First-principles data

At the r²SCAN level, an O atom (bonded to 2 In, 1 Ga and 1 Zn; 3.58 Å from the defect) at an O vacancy holding two H (charge 0; as two H on metals; the missing O was bonded to 2 Ga and 2 Zn; nearest metals Ga at 1.8 Å, Zn at 2.1 Å, Ga at 2.7 Å, Zn at 2.7 Å and Zn at 3.6 Å) in amorphous InGaZnO4 of low density (5.24 g/cm³) (remark: not checked against measurements; a learned potential made the glass; includes a lasting rearrangement of the glass; with the core hole its sign may differ) shows an initial-state O 1s core-level shift (CLS) from the mean O binding energy in the defect-free film of 0.49 eV and an initial-state oxygen 1s core-electron binding energy minus that of the same atom without the defect of -0.30 eV.
At the rev-vdW-DF2 level, the dissociation of adsorbed NH2NH into adsorbed NHNH and H on Ir(211) shows a breaking N-H bond distance at the TS of 1.41 angstrom, a modulus of the imaginary harmonic frequency of the transition structure on a rigid slab of 1253 cm^-1, a total net Bader charge of the adsorbed species in the TS geometry of -0.19 e and a ZPE difference between transition state and initial state of -0.23 eV.
According to r2SCAN-D4/SMD//B3LYP-D4 with no outer waters, [Au(H2O)2]⁺(aq) + NH2OH(aq) ⇌ [Au(NH2OH)(H2O)]⁺(aq) + H2O (ligand, in any protonation state: hydroxylamine) (remark: the same calculation in ωB97M-V/SMD missed its lab check; the method's mean absolute error on like measurements is 8.8 log units) has a log10 of the complex formation constant at 25 °C of 12.0.
According to GGA-PBEsol, HfB12 (space group Fm-3m) (r2SCAN-relaxed structure) has a resistivity–mean free path product, constant-λ approximation of 13.0 ×10⁻¹⁶ Ω m².
At the r2SCAN+rVV10 level, wurtzite AlN with Mg on 16.7% of the cation sites and Hf on 16.7% of the cation sites ((0001) film at +3% biaxial strain, one quasi-random Al32Mg8Hf8N48 cell) (remark: this method missed its lab check) shows a k_t² of 38.7 %.
At the optB88-vdW//rev-vdW-DF2 level, the formation of CH3C(O)CHC(CH2)O* + OH* from acac* + O* on the Ru(10-11) facet (acac: acetylacetonate) (remark: not checked against measurements) shows a reaction energy for separately adsorbed reactants and products of 0.00 eV.
At the r2SCAN ΔSCF on HSE06 geometries level, an O atom (bonded to 2 Si at 1.67 to 1.81 Å and 1 Al at 1.89 Å; 4.6 Å from the defect's centre; 0.5 Å into the amorphous Al2O3 from the interface) at an O vacancy (charge +2; 1.7 Å into the amorphous SiO2 from the interface) in a stack of all-amorphous Al2O3-on-SiO2 stack (remark: atoms' shifts narrowly missed their lab check; one small model of the interface; atoms move off their sites; not converged with the cell's size) shows an O 1s core-level shift relative to the same atom in the defect-free structure of 3.80 eV.
At the HSE06 + Boltzmann transport with a constant mean free path level, Mg2Cu (space group Fddd) (r2SCAN-relaxed structure, a < b < c) (remark: the same calculation in r2SCAN missed its lab check) shows an apparent carrier density 1/(e·abs(⟨RH⟩)) at 295 K of 17.8 ×10²² cm⁻³ and a Hall mobility per nm of mean free path at 295 K of 0.250 cm²/(V s).
At the LDA level, polar orthorhombic (Pca21) HfO2 with Ce on 6.25% of the cation sites (stress-free, one quasi-random Hf30Ce2O64 cell) shows an a lattice parameter of 5.200 angstrom, a lattice constant b of 5.006 angstrom and a lattice constant c of 5.027 angstrom.
At the ωB97M-V//r2SCAN+rVV10 level, SiH2(NEt2)2 adsorbed on bare Si(100), with buckled dimers (p(2×2)) (coverage 0.42 per nm², intact) (remark: the same calculation in r2SCAN+rVV10 missed its lab check; partly dissociated, with a bond stretched by over 18%; at best metastable, as a reacted form is lower in r2SCAN+rVV10) shows an E_slab+ads − E_slab − E_ads,free of -2.87 eV.
According to r2SCAN+rVV10, anatase TiO2 with 1 Ti replaced by Zr in a supercell of 8 formula units ((001)-oriented film under 0% biaxial strain, space group P-42m) (remark: not checked against measurements) has an elastic strain energy relative to the stress-free state of 0.0 meV per formula unit and a mean in-plane stress σ∥ (tension positive) of 0.0 GPa.
According to optB88-vdW//PBE0-D3(BJ), the gas-phase reaction AlH2F → AlH2 + F (remark: not checked against measurements) has a ΔH_rxn at 298 K of 664.5 kJ/mol.
At the r2SCAN ΔSCF on r2SCAN+rVV10 geometries level, a Hf atom (in C5H5Hf; bonded to 5 C, and to 3 O of the surface) of the adsorbed product of the step O-H* + (O)2Hf(C5H5)(NMe2)* → (O)3Hf(C5H5)* + HNMe2 (earlier: HfCp(NMe2)3 binds at O-H and loses NMe2 as HNMe2, then the grafted group loses NMe2 as HNMe2 to another O-H) on am-SiO2 with a surface OH concentration of 4.1 per nm² (surface coverage 0.69 nm⁻²) (remark: not checked against measurements; one small patch, and a learned potential made the glass; the surface is metastable, as it has a lower form; the product may have lower forms; less sure for a transition metal in a compound) shows a core-level shift (CLS) of Hf 4f7/2 referenced to Hf with 3 N and 5 C bonded neighbors in the isolated HfCp(NMe2)3 molecule of 2.30 eV, an initial-state part of the Hf 4f7/2 shift (relative to Hf bonded to 3 N and 5 C in gaseous HfCp(NMe2)3) of 2.47 eV and a final-state (screening) part of the Hf 4f7/2 shift (relative to Hf bonded to 3 N and 5 C in gaseous HfCp(NMe2)3) of -0.17 eV.
According to LC-ωPBE-D3(BJ)/SMD//B3LYP-D4, the aqueous cleavage of the Si-Ge bond of Si(OSiH3)2(GeH3)-GeH3 (a cluster model of SiGe under its native oxide) by water (3 additional explicit water molecules, pure water, direct pathway without an adduct) (remark: this method missed its lab check; ωB97M-V's barriers for Ge and SiGe are far above those from measured etch rates) has a ΔG‡(25 °C, largest rise from reactants or any earlier minimum) of 87.0 kJ/mol and a per-bond log10 TST rate (rate in s⁻¹) in water alone at T = 25 °C of -2.5.
According to r²SCAN, Sn at the Σ5 (310)[001] symmetric tilt grain boundary in fcc Rh (most stable site, one solute atom per 0.91 nm²) has a shortest Sn–Rh interatomic distance involving the solute of 2.70 angstrom, a QTAIM charge of the Sn solute of 0.85 e and a Sn solute Voronoi volume of 16.9 Å3.
At the ωB97M-V//r2SCAN+rVV10 level, RuO4 on freestanding 1L-MoS2 (adsorbed as the whole molecule, 0.72 per square nanometre) (remark: not checked against measurements) shows an E_slab+ads − E_slab − E_ads,free of -0.39 eV.